Simulation summary

the (001) Cd2SnSiP4 surface (space group I-4, no. 82) (a half layer of CdSn termination above 2 P, from the bulk band edges) was studied in HSE06, where its valence band maximum below the vacuum level equals 4.8 eV.